{"compound": "IrCo6Ni5", "space_group": "Cmmm", "system": "Ru_Co (next to 4 Co, 2 Ir and 6 Ni), 1 out of 18", "method": "r²SCAN", "energy of substitution [eV]": 0.5}
{"compound": "RbTlCdSe2 (010) surface", "space_group": "C2/m", "system": "4.4 Å thin film", "method": "GGA-PBEsol", "surface energy per unit area [J/m2]": 0.3}
{"compound": "MnCu3Al4 (110) surface", "space_group": "P4/mmm", "system": "10.3 Å thin film", "method": "GGA-PBEsol", "surface energy per unit area [J/m2]": 1.3}
{"compound": "B2 VRu", "system": "Ge_V, with 12.5% germanium", "method": "mBEEF", "near-Fermi-level density of states (DOS, window half-width ≈ 0.4 eV) [states/eV per atom]": 1.241}
{"compound": "VGeO4", "space_group": "I41md", "method": "CHGNet 0.3.0 (machine-learned potential)", "incompressibility [GPa]": 182}
{"compound": "Bi2Si3O9", "space_group": "P63/m", "system": "Re_Si, 1 out of 6", "method": "GGA-PBEsol", "remark": "doubtful: two programs disagree under PBEsol", "highest spin moment of any atom [Bohr magnetons]": 0.436}
{"compound": "BaSrPt", "space_group": "F-43m", "method": "r²SCAN", "unit-cell parameter a [Å]": 7.531}
{"compound": "TaCoNiSi3 (11-20) surface", "space_group": "R3m", "system": "9.6 Å thin film", "method": "DFT-LDA", "E_vac − EF [eV]": 4.8}